Simulation summary

Q: What does hybrid DFT (HSE06) give for the neutral point defect La_Pt (site 1 of 2) in orthorhombic La5Pt2Sn (space group Fmmm) (32-atom cell, from the pure elements) (remark: doubtful: it includes the strain energy of another functional's geometry)?
A: The defect formation enthalpy ΔH_f is 3.87 eV.

Q: What does DFT-LDA give for the neutral point defect La_Sc (next to 12 Al, 3 La and 1 Sc) in trigonal LaSc3Al8 (space group P3m1) (36-atom cell, from the pure elements) (remark: doubtful: it includes the strain energy of another functional's geometry)?
A: The defect formation enthalpy ΔH_f is -0.14 eV.

Q: What does MACE-MPA-0 (machine-learned potential) give for a neutral O interstitial in PtCu8 (space group I4/mmm) (27-atom cell, from the pure elements)?
A: The defect formation enthalpy ΔH_f is 0.00 eV.

Task: estimate the DFT (r2SCAN) result for the neutral point defect Ta_V in hexagonal Ta3VN4 (space group P-6m2) (32-atom cell, from the pure elements).
Answer: defect formation enthalpy ΔH_f -0.30 eV

Q: What does DFT (PBEsol) give for a neutral Mo vacancy in Ta2MoN3 (space group P-6m2) (24-atom cell, from the pure elements)?
A: The defect formation enthalpy ΔH_f is 1.03 eV.

Q: What does r2SCAN+SOC give for the neutral point defect Zn_i in cubic ordered Hg0.75Zn0.25S (space group P-43m) (32-atom cell, from the pure elements) (remark: doubtful: it includes the strain energy of another functional's geometry)?
A: The defect formation enthalpy ΔH_f is 0.82 eV.

Task: estimate the DFT-LDA result for the neutral point defect V_Ge (next to 2 Ge and 2 Sn) in tetragonal ordered Sn0.25Ge0.75 (space group I-42d) (32-atom cell, Ge-rich) (remark: doubtful: it includes the strain energy of another functional's geometry).
Answer: defect formation enthalpy ΔH_f 2.34 eV

Q: What does mBEEF give for the neutral point defect V_O (4-fold site) in rhombohedral CaBi2ZrO6 (space group R3) (30-atom cell, from the pure elements) (remark: doubtful: it includes the strain energy of another functional's geometry)?
A: The defect formation enthalpy ΔH_f is 4.39 eV.

Q: What does MACE-MPA-0+D3(BJ) (machine-learned potential) give for the neutral point defect V_Ga (site 3 of 6) in rhombohedral InGa6P5As2 (space group R3m) (42-atom cell, from the pure elements)?
A: The defect formation enthalpy ΔH_f is 1.15 eV.

Task: estimate the WC result for the neutral point defect Ga_N in hexagonal Ti4CuGaN2 (space group P-6m2) (32-atom cell, from the pure elements) (remark: doubtful: it includes the strain energy of another functional's geometry).
Answer: defect formation enthalpy ΔH_f 8.09 eV

Task: estimate the DFT (r2SCAN) result for a neutral N vacancy in Ta2WN3 (space group P3) (36-atom cell, from the pure elements) (remark: doubtful).
Answer: defect formation enthalpy ΔH_f 1.55 eV

Task: estimate the hybrid DFT (HSE06) result for the neutral point defect F_i in monoclinic Na3BS3 (space group C2/c) (28-atom cell, from the pure elements) (remark: doubtful: it includes the strain energy of another functional's geometry).
Answer: defect formation enthalpy ΔH_f -1.44 eV

Q: What does PET-OMat-S (machine-learned potential) give for the neutral point defect V_In (site 3 of 5) in tetragonal Ba2AgIn7 (space group P-4m2) (30-atom cell, from the pure elements)?
A: The defect formation enthalpy ΔH_f is 0.73 eV.

Task: estimate the DFT (r2SCAN) result for the neutral point defect V_Fe (site 3 of 4) in rhombohedral Fe7Ni (space group R-3m) (32-atom cell, Fe-rich).
Answer: defect formation enthalpy ΔH_f 2.07 eV

Q: What does hybrid DFT (HSE06) give for the neutral point defect V_Sn (next to 3 Si and 1 Sn) in monoclinic Sn2Ge2Si3 (space group Cm) (42-atom cell, from the pure elements) (remark: doubtful: it includes the strain energy of another functional's geometry)?
A: The defect formation enthalpy ΔH_f is 1.40 eV.

Q: What does DFT (r2SCAN) give for the neutral point defect V_Pt (next to 7 Ni and 5 Pt) in monoclinic Pt7Ni5 (space group P2/m) (24-atom cell, Pt-rich)?
A: The defect formation enthalpy ΔH_f is 1.47 eV.

Task: estimate the TM result for the neutral point defect V_Zn (site 1 of 2) in tetragonal ordered Mg0.25Zn0.75O (space group I4/mmm) (40-atom cell, from the pure elements) (remark: doubtful: it includes the strain energy of another functional's geometry).
Answer: defect formation enthalpy ΔH_f 3.93 eV

Task: estimate the r2SCAN+rVV10 result for a neutral Sr vacancy (9-fold site) in Sr3Mn2O7 (space group I4/mmm) (48-atom cell, from the pure elements) (remark: not the ground state; doubtful: it includes the strain energy of another functional's geometry).
Answer: defect formation enthalpy ΔH_f 9.11 eV

Task: estimate the optB86b-vdW result for a neutral Y vacancy in YSc4AlN6 (space group Pmm2) (48-atom cell, from the pure elements) (remark: doubtful: it includes the strain energy of another functional's geometry).
Answer: defect formation enthalpy ΔH_f 8.29 eV

Q: What does hybrid DFT (HSE06) give for the neutral point defect V_N (site 3 of 7) in monoclinic Sc4GaAl2N7 (space group Cm) (28-atom cell, from the pure elements) (remark: doubtful: it includes the strain energy of another functional's geometry)?
A: The defect formation enthalpy ΔH_f is 3.41 eV.

Q: What does DFT (r2SCAN) give for the neutral point defect V_Ti in hexagonal Ti2ZnAl3 (space group P6_3/mmc) (36-atom cell, from the pure elements)?
A: The defect formation enthalpy ΔH_f is 2.63 eV.

Q: What does DFT (r2SCAN) give for the neutral point defect S_i in trigonal CoS2O6F2 (space group P-3) (33-atom cell, from the pure elements) (remark: doubtful: it includes the strain energy of another functional's geometry)?
A: The defect formation enthalpy ΔH_f is 2.28 eV.

Task: estimate the MS0 result for the neutral point defect O_i in L12 CrNi3 (space group Pm-3m) (32-atom cell, Cr-rich) (remark: doubtful: it includes the strain energy of another functional's geometry).
Answer: defect formation enthalpy ΔH_f 1.37 eV

Task: estimate the SevenNet-0 (machine-learned potential) result for the neutral point defect V_Si (site 2 of 5) in orthorhombic Si5C7 (space group Pmm2) (48-atom cell, Si-rich) (remark: doubtful: it relaxed to a cell whose proportions differ from the given one's by over 8%).
Answer: defect formation enthalpy ΔH_f 0.10 eV